DFT results

Within r²SCAN, a freestanding nanowire (growth direction [110], diameter 0.49 nm) of IrAl [Pm3̄m, #221] (6 atoms per repeat, as Al3Ir3) is found to have a share of the bulk's bonds lost in the ideal cut (bonds of up to 3.11 Å) of 57 % and a share of undercoordinated atoms in the ideal cut of 100 %.
Within r²SCAN, a freestanding nanowire (growth direction [010], diameter 0.45 nm) of Ru₂Si [Pnma, #62] (5 atoms per repeat, as Ru3Si2) is found to have a share of the bulk's bonds lost in the ideal cut (bonds of up to 2.94 Å) of 56 % and a share of undercoordinated atoms in the ideal cut of 100 %.
Within GGA-PBEsol, a freestanding nanowire (growth direction [110], diameter 1.72 nm) of Pt (platinum) [Fm3̄m, #225] (43 atoms per repeat) is found to have a share of the bulk's bonds lost in the ideal cut (bonds of up to 3.32 Å) of 14 % and a share of undercoordinated atoms in the ideal cut of 47 %.
Within r²SCAN, a freestanding nanowire (growth direction [0001], diameter 1.07 nm) of TaN (tantalum nitride) [P6̄m2, #187] (24 atoms per repeat, as Ta12N12) is found to have a share of the bulk's bonds lost in the ideal cut (bonds of up to 2.67 Å) of 17 % and a share of undercoordinated atoms in the ideal cut of 50 %.
A freestanding nanowire (growth direction [111], diameter 1.97 nm) of Nb (niobium) [Im3̄m, #229] (48 atoms per repeat) was studied in r²SCAN, where its share of the bulk's bonds lost in the ideal cut (bonds of up to 3.45 Å) equals 14 % and its share of undercoordinated atoms in the ideal cut equals 44 %.
A freestanding nanowire (growth direction [110], diameter 0.63 nm) of Ta (tantalum) [Im3̄m, #229] (8 atoms per repeat) was studied in r²SCAN, where its share of the bulk's bonds lost in the ideal cut (bonds of up to 3.44 Å) equals 46 % and its share of undercoordinated atoms in the ideal cut equals 100 %.
Within r²SCAN, a free-standing 0.74 nm diameter [010] nanowire of IrSi [Pnma] (10 atoms per repeat, as Ir5Si5) is found to have a share of the bulk's bonds lost in the ideal cut (bonds of up to 2.89 Å) of 32 % and a share of undercoordinated atoms in the ideal cut of 80 %.
A freestanding nanowire (growth direction [100], diameter 0.57 nm) of Ag (silver) [Fm3̄m, #225] (6 atoms per repeat) was studied in r²SCAN, where its share of the bulk's bonds lost in the ideal cut (bonds of up to 3.48 Å) equals 50 % and its share of undercoordinated atoms in the ideal cut equals 100 %.
A freestanding nanowire (growth direction [0001], diameter 1.06 nm) of WC (tungsten carbide) [P6̄m2, #187] (24 atoms per repeat, as W12C12) was studied in r²SCAN, where its share of the bulk's bonds lost in the ideal cut (bonds of up to 2.64 Å) equals 17 % and its share of undercoordinated atoms in the ideal cut equals 50 %.
A freestanding nanowire (growth direction [21̄1̄0], diameter 0.83 nm) of MoP (molybdenum phosphide) [P6̄m2, #187] (12 atoms per repeat, as Mo6P6) was studied in r²SCAN, where its share of the bulk's bonds lost in the ideal cut (bonds of up to 2.94 Å) equals 28 % and its share of undercoordinated atoms in the ideal cut equals 83 %.
A free-standing 1.98 nm diameter [110] nanowire of Al [Fm-3m] (55 atoms per repeat) was studied in r²SCAN, where its share of the bulk's bonds lost in the ideal cut (bonds of up to 3.38 Å) equals 13 % and its share of undercoordinated atoms in the ideal cut equals 42 %.
A free-standing 0.78 nm diameter [100] nanowire of ZrN [Fm-3m] (18 atoms per repeat, as Zr9N9) was studied in r²SCAN, where its share of the bulk's bonds lost in the ideal cut (bonds of up to 2.75 Å) equals 22 % and its share of undercoordinated atoms in the ideal cut equals 89 %.
Within r²SCAN, a freestanding nanowire (growth direction [010], diameter 0.47 nm) of Ni₂Si (dinickel silicide) [Pnma, #62] (6 atoms per repeat, as Ni4Si2) is found to have a share of the bulk's bonds lost in the ideal cut (bonds of up to 2.78 Å) of 50 % and a share of undercoordinated atoms in the ideal cut of 100 %.
A freestanding nanowire (growth direction [100], diameter 0.98 nm) of Rh (rhodium) [Fm3̄m, #225] (21 atoms per repeat) was studied in r²SCAN, where its share of the bulk's bonds lost in the ideal cut (bonds of up to 3.23 Å) equals 27 % and its share of undercoordinated atoms in the ideal cut equals 76 %.
A freestanding nanowire (growth direction [110], diameter 0.63 nm) of NiSi₂ (nickel disilicide) [Fm3̄m, #225] (9 atoms per repeat, as Ni3Si6) was studied in r²SCAN, where its share of the bulk's bonds lost in the ideal cut (bonds of up to 2.8 Å) equals 36 % and its share of undercoordinated atoms in the ideal cut equals 100 %.
A free-standing 1.22 nm diameter [111] nanowire of Ir [Fm-3m] (55 atoms per repeat) was studied in r²SCAN, where its share of the bulk's bonds lost in the ideal cut (bonds of up to 3.27 Å) equals 22 % and its share of undercoordinated atoms in the ideal cut equals 65 %.
A freestanding nanowire (growth direction [100], diameter 0.45 nm) of PtSi (platinum silicide) [Pnma, #62] (6 atoms per repeat, as Pt3Si3) was studied in r²SCAN, where its share of the bulk's bonds lost in the ideal cut (bonds of up to 2.9 Å) equals 50 % and its share of undercoordinated atoms in the ideal cut equals 100 %.
A freestanding nanowire (growth direction [110], diameter 1.52 nm) of Au (gold) [Fm3̄m, #225] (30 atoms per repeat) was studied in r²SCAN, where its share of the bulk's bonds lost in the ideal cut (bonds of up to 3.5 Å) equals 17 % and its share of undercoordinated atoms in the ideal cut equals 53 %.
Within r²SCAN, a freestanding nanowire (growth direction [0001], diameter 0.56 nm) of Pd₂Si (palladium silicide) [P6̄2m, #189] (6 atoms per repeat, as Pd4Si2) is found to have a share of the bulk's bonds lost in the ideal cut (bonds of up to 3.06 Å) of 47 % and a share of undercoordinated atoms in the ideal cut of 100 %.
Within r²SCAN, a freestanding nanowire (growth direction [001], diameter 0.74 nm) of NiSi (nickel monosilicide) [Pnma, #62] (20 atoms per repeat, as Ni10Si10) is found to have a share of the bulk's bonds lost in the ideal cut (bonds of up to 2.72 Å) of 31 % and a share of undercoordinated atoms in the ideal cut of 80 %.
Within r²SCAN, a freestanding nanowire (growth direction [100], diameter 0.57 nm) of RuSi (ruthenium monosilicide) [Pm3̄m, #221] (6 atoms per repeat, as Ru3Si3) is found to have a share of the bulk's bonds lost in the ideal cut (bonds of up to 3.03 Å) of 43 % and a share of undercoordinated atoms in the ideal cut of 100 %.
Within r²SCAN, a free-standing 1.04 nm diameter [100] nanowire of CoSi2 [Fm-3m] (36 atoms per repeat, as Co12Si24) is found to have a share of the bulk's bonds lost in the ideal cut (bonds of up to 2.76 Å) of 21 % and a share of undercoordinated atoms in the ideal cut of 64 %.
Within GGA-PBEsol, a freestanding nanowire (growth direction [21̄1̄0], diameter 0.87 nm) of Co (cobalt) [P6₃/mmc, #194] (14 atoms per repeat) is found to have a share of the bulk's bonds lost in the ideal cut (bonds of up to 2.92 Å) of 25 % and a share of undercoordinated atoms in the ideal cut of 71 %.
A freestanding nanowire (growth direction [100], diameter 0.44 nm) of TaAs (tantalum arsenide) [I4₁md, #109] (3 atoms per repeat, as TaAs2) was studied in r²SCAN, where its share of the bulk's bonds lost in the ideal cut (bonds of up to 3.13 Å) equals 56 % and its share of undercoordinated atoms in the ideal cut equals 100 %.
A freestanding nanowire (growth direction [110], diameter 0.47 nm) of NiAl (nickel monoaluminide) [Pm3̄m, #221] (6 atoms per repeat, as Al3Ni3) was studied in r²SCAN, where its share of the bulk's bonds lost in the ideal cut (bonds of up to 2.97 Å) equals 57 % and its share of undercoordinated atoms in the ideal cut equals 100 %.
Within r²SCAN, a freestanding nanowire (growth direction [100], diameter 0.75 nm) of Mo (molybdenum) [Im3̄m, #229] (9 atoms per repeat) is found to have a share of the bulk's bonds lost in the ideal cut (bonds of up to 3.28 Å) of 35 % and a share of undercoordinated atoms in the ideal cut of 89 %.
A freestanding nanowire (growth direction [21̄1̄0], diameter 0.44 nm) of Os (osmium) [P6₃/mmc, #194] (3 atoms per repeat) was studied in r²SCAN, where its share of the bulk's bonds lost in the ideal cut (bonds of up to 3.21 Å) equals 56 % and its share of undercoordinated atoms in the ideal cut equals 100 %.
A freestanding nanowire (growth direction [100], diameter 0.43 nm) of CuAl₂ (copper dialuminide) [I4/mcm, #140] (6 atoms per repeat, as Al4Cu2) was studied in r²SCAN, where its share of the bulk's bonds lost in the ideal cut (bonds of up to 3.06 Å) equals 58 % and its share of undercoordinated atoms in the ideal cut equals 100 %.
Within r²SCAN, a freestanding nanowire (growth direction [110], diameter 0.8 nm) of PtAl [P2₁3, #198] (24 atoms per repeat, as Al12Pt12) is found to have a share of the bulk's bonds lost in the ideal cut (bonds of up to 3.12 Å) of 33 % and a share of undercoordinated atoms in the ideal cut of 88 %.
A freestanding nanowire (growth direction [110], diameter 1.31 nm) of CoAl (cobalt aluminide) [Pm3̄m, #221] (48 atoms per repeat, as Al24Co24) was studied in GGA-PBEsol, where its share of the bulk's bonds lost in the ideal cut (bonds of up to 2.93 Å) equals 20 % and its share of undercoordinated atoms in the ideal cut equals 58 %.
Within r²SCAN, a freestanding nanowire (growth direction [110], diameter 0.61 nm) of NbAs (niobium arsenide) [I4₁md, #109] (8 atoms per repeat, as Nb4As4) is found to have a share of the bulk's bonds lost in the ideal cut (bonds of up to 3.16 Å) of 38 % and a share of undercoordinated atoms in the ideal cut of 100 %.
Within r²SCAN, a freestanding nanowire (growth direction [001], diameter 0.44 nm) of MoSi₂ (molybdenum disilicide) [I4/mmm, #139] (9 atoms per repeat, as Mo3Si6) is found to have a share of the bulk's bonds lost in the ideal cut (bonds of up to 3.13 Å) of 53 % and a share of undercoordinated atoms in the ideal cut of 100 %.